Simulation summary

Q: What does harmonic transition-state theory on optB88-vdW//rev-vdW-DF2 give for the reaction Rh(acac)(cod)* → Rh(cyclo[CH2CH2CHCHCH2CHCHCH])(acac)* + H* on Rh(111) precovered with 23.5 B per nm² (1.57 nm² cell, acac: acetylacetonate, cod: 1,5-cyclooctadiene) (remark: the same calculation in rev-vdW-DF2 missed its lab check on clean surfaces' barriers; the surface itself rearranges; an adsorbed state may be short-lived; the layer has a lower arrangement that the search missed; the search may have missed a lower arrangement of the layer; may be too fast, as any rise to the separated fragments isn't counted)?
A: The log10 of the forward rate constant in s⁻¹ (200 °C) is -4.9, the log10 of the forward rate constant in s⁻¹ (300 °C) is -1.8 and the log10 of the forward rate constant in s⁻¹ (400 °C) is 0.4.

Task: estimate the harmonic transition-state theory on rev-vdW-DF2 result for the reaction Ir(C2H4)2(acac)* → Ir(C2H4)2* + acac* on Ir(211) precovered with 7.7 O per nm² (1.82 nm² cell, acac: acetylacetonate) (remark: this method missed its lab check on clean surfaces' barriers; the barrier may be too high, as the path starts above the reactants' lowest state; only an estimate, as no saddle converged; may be too fast, as any rise to the separated fragments isn't counted).
Answer: log10 of the forward rate constant in s⁻¹ (200 °C) -4.8, log10 of the forward rate constant in s⁻¹ (300 °C) -1.8, log10 of the forward rate constant in s⁻¹ (400 °C) 0.4 and log10 of the reaction probability per collision from the gas (300 °C, if the layer doesn't block it) -2.4

Q: What does harmonic transition-state theory on RPBE//rev-vdW-DF2 give for the bond-breaking step MoO2Cl2* → MoOCl2* + oxygen adatom on molybdenum (110) with a preadsorbed C2H5 density of 3.6 nm⁻² (1.12 nm² cell) (remark: the layer rearranges into a higher form than its reference, and a lower one may exist; it may split as it lands; may be too fast, as any rise to the separated fragments isn't counted)?
A: The log10 of the forward rate constant in s⁻¹ (200 °C) is 12.7, the log10 of the forward rate constant in s⁻¹ (300 °C) is 12.6 and the log10 of the forward rate constant in s⁻¹ (400 °C) is 12.6.

Q: What does harmonic transition-state theory on optB88-vdW//rev-vdW-DF2 give for the step CH3CH2I* → CH2CH2I* + H* on TMM-precovered Ru(0001) (2.9 TMM/nm²) (1.02 nm² cell, tmm: trimethylenemethane) (remark: the same calculation in rev-vdW-DF2 missed its lab check on clean surfaces' barriers; further bonds break past the saddle)?
A: The log10 of the forward rate constant in s⁻¹ (200 °C) is 1.2, the log10 of the forward rate constant in s⁻¹ (300 °C) is 3.0, the log10 of the forward rate constant in s⁻¹ (400 °C) is 4.3 and the log10 of the reaction probability per collision from the gas (300 °C, if the layer doesn't block it) is -9.5.

Q: What does harmonic transition-state theory on RPBE//rev-vdW-DF2 give for the reaction Al(C2H5)(dmap)* → Al(C2H5)* + dmap* on Al-terminated NiAl(100) (dmap: 1-dimethylamino-2-propoxide)?
A: The log10 of the forward rate constant in s⁻¹ (200 °C) is 9.9, the log10 of the forward rate constant in s⁻¹ (300 °C) is 10.4, the log10 of the forward rate constant in s⁻¹ (400 °C) is 10.8 and the log10 of the backward rate constant in s⁻¹ (300 °C, per site at unit coverages) is 4.5.